Simulation summary

Compound & System & Method & Remark & Result \\
\hline
amorphous Al$_{2}$O$_{3}$ surface with an OH density of 7.2 nm⁻² & reaction O-H* + TiCl4 → O-TiCl3* + HCl (first ligand exchange), 1.11 nm² supercell & r2SCAN+rVV10 & one patch of a glass that a learned potential made & zero-point correction to the adsorption energy before reaction 0.06 eV \\
Ge monovacancy in the vicinity of the Si$_{0.5}$Ge$_{0.5}$(001)/SiO$_{2}$ interface with Si$_{0.5}$Ge$_{0.5}$ epitaxially strained to Si & 3.3 Å from interface 2 on the Si$_{0.5}$Ge$_{0.5}$ side, at a site with 2 Ge and 2 Si nearest neighbours & HSE06 & one site in one model & net spin moment (charge state +1) 1 μB; shortest distance across the vacancy, Ge-Ge (charge state +1) 2.93 Å; largest Hirshfeld spin of one atom, on Si (charge state +1) 0.58 μB \\